We ran r²SCAN+rVV10//rev-vdW-DF2 on the reaction Ti(NH2)CpCl3* → Ti(NH2)CpCl2* + Cl* on N/Ti-terminated TiN(100) (remark: the same calculation in rev-vdW-DF2 missed its lab check) and found that its activation barrier relative to the adsorbed reactant is 0.76 eV.
We ran r²SCAN+rVV10 on an unsupported (101) nanosheet comprising 5 cationic layers of t-Hf0.5Zr0.5O2 (P42/nmc) (indexed on a 3.6 × 3.6 × 5.2 Å cell, Hf and Zr in alternate planes, with 6 H2O taken up on each face per 45 Å² cell) (remark: not checked against measurements; some molecules are loosely bound and turn easily; sensitive to the arrangement of H) and found that its average bond length of OH bonded to 3 cations on the surface with the higher vacuum level is 2.35 Å, its average Bader charge of OH bonded to 3 cations on the surface with the higher vacuum level is -0.72 e, its mean Bader charge of H2O bound to no cations (at the face with the higher vacuum level) is 0.00 e, its average bond length d of H2O with 1 cation neighbor on the higher-vacuum-level side is 2.49 Å and its mean Bader charge on H2O coordinated to 1 cation on the higher-vacuum-level side is -0.02 e.
We ran r²SCAN+rVV10//rev-vdW-DF2 on the reaction AlH2(iPr-amd)* → AlH(iPr-amd)* + H* on Cu(111) (iPr-amd: N,N'-diisopropylacetamidinate) (remark: this method puts whole depositions too far uphill) and found that its ΔE of reaction with adsorbates at infinite separation is -0.40 eV.
We ran BEEF-vdW on rescaled rev-vdW-DF2 geometries on Hf in place of one Ta atom 3.3 Å below the Si-terminated TaSi2(10-12) surface (remark: the same calculation in rev-vdW-DF2 missed its lab check on pure metals) and found that its reaction energy ΔE for host + Hf(s) → Hf-substituted host + Ta(s) is 0.00 eV and its E_seg (vs. equivalent site 4.2 Å deep, negative when this site is preferred) is -0.07 eV.
When the elementary step N2_ads → 2 N_ads at the Al-terminated RuAl(100) surface is calculated with harmonic transition-state theory on optB88-vdW//rev-vdW-DF2 (remark: the same calculation in rev-vdW-DF2 missed its lab check on barriers), the decadic logarithm of the forward rate coefficient in s⁻¹ at 200 °C is 3.6, the decadic logarithm of the forward rate coefficient in s⁻¹ at 300 °C is 5.3, the decadic logarithm of the forward rate coefficient in s⁻¹ at 400 °C is 6.5, the base-10 logarithm of the per-site reverse rate constant in s⁻¹ at 300 °C and unit coverages is -1.0 and the log10 γ at 300 °C, γ = reaction probability per gas-surface collision is -5.7.
When SiH2Br* → SiHBr* + H* on Mo(110) is calculated with RPBE//rev-vdW-DF2 (remark: not checked against measurements), the ΔE of reaction with adsorbates at infinite separation is -0.44 eV.
When AlH(Me-amd)/Co(0001) (Me-amd: N,N'-dimethylacetamidinate) is calculated with rev-vdW-DF2, the d(Al–H) in the adsorbate is 1.91 Å.
We ran PBE0-D3(BJ)//ωB97X-D3(BJ) on the gas-phase dissociation MoO2Cl(NEt2) → MoOCl(NEt2) + O (remark: not checked against measurements; a ground state's spin is unsure) and found that its 0 K bond dissociation energy is 6.34 eV.
When Ti(OH)4(H2O)2 + C2H2O4 = Ti(C2O4)(OH)2(H2O)2 + 2 H2O (aqueous) (ligand, in any protonation state: oxalate) is calculated with PBE0-D3(BJ)/SMD//B3LYP-D4 with no outer waters (remark: not checked against measurements, and ωB97M-V/SMD's mean absolute error on binding constants is 8.1 log units), the log10 equilibrium constant (25 °C) is 14.3.
When Sc on W's site in 2H-WS2 in P63/mmc (in the growth that favours it most, with chemical potentials relative to the elements of -5.54 eV for Sc and -2.74 eV for W) is calculated with r²SCAN+rVV10 with HSE06 band edges (remark: an unsure finite-size correction; not checked against measurements), the formation energy E_f of the defect with charge -3 for a Fermi level at the top of the valence band is 5.40 eV.
When Co on Rh's site at the intrinsic stacking fault on (111) in Rh in Fm-3m is calculated with DFT (r2SCAN) (remark: this method probably overstates the magnetism), the Bader charge of Co at the site nearest the fault plane is 0.49 e, the dNN(Co), site closest to fault plane is 2.653 Å, the cobalt Bader net charge away from the fault (bulk-like site) is 0.49 e, the dNN(Co) far from the fault is 2.666 Å and the relaxation volume at a bulk-like site far from the fault plane is -1.9 Å^3.
When an oxygen interstitial in monoclinic ZrO2 (charge -1, spin 1/2, about C1 symmetry, nucleus: Zr with 8 O at 2.07 to 2.36 Å, 2.21 Å from the atom with the most spin) is calculated with DD-PBE0 on HSE06 geometries (remark: this charge is never the stable one; the isotropic part is numerically unsure by about 3 MHz; the isotropic part lacks core polarization), the ⁹¹Zr isotropic hyperfine coupling constant is 12.3 MHz.